Within DFT-r2SCAN, the orthorhombic InLaO₃ (0 0 1) surface in Pnma is found to have a surface formation energy of 1.23 J/m².
the monoclinic In₄SbS₈ (2 0 1) surface in Cm was studied in r²SCAN+rVV10 (remark: perhaps lowered by a distortion), where its surface formation energy equals 0.32 J/m².
tetragonal beryllium cadmium tin phosphide (BeCdSn₂P₄) in I4̄ was studied in DFT-HSE06, where its heat of formation equals -0.20 eV atom⁻¹.
AuGaTe2 in Ibam was studied in DFT-r2SCAN, where its K0 equals 18 GPa.
chalcopyrite AlCuS₂ was studied in DFT-r2SCAN, where its r2SCAN-BTE κl ∥ a at 300 K equals 7.10 W/m-K, its b-axis κl at T = 300 K obtained by solving the BTE with the r²SCAN functional equals 7.10 W/m-K, its lattice thermal conductivity along [001] at 300 K obtained by solving the BTE with r2SCAN force constants equals 6.87 W/m-K, its phonon MFP at 50% of cumulative κL at 300 K from the Boltzmann transport equation with r2SCAN equals 310.7 nm, its isotopically pure average lattice thermal conductivity at 300 K (r2SCAN, BTE) equals 7.05 W/m-K and its four-phonon scattering fraction for heat-carrying modes at 300 K from the Boltzmann transport equation with r2SCAN equals 14.8 %.
Within DFT-r2SCAN, monoclinic nickel iron sulfide (NiFeS₄) in P2₁/c is found to have a net spin moment of 0.00 μB per atom.
trigonal barium tantalum oxide (BaTa₂O₆) in P3̄1m was studied in r²SCANh (remark: without LO-TO splitting), where its highest-frequency Γ mode without LO–TO splitting equals 787 1/cm.
Within DFT-r2SCAN, the tetragonal ordered Ga₀.₇₅Al₀.₂₅P (1 0 2) surface in I4̄2m is found to have an ionization energy of 5.67 eV.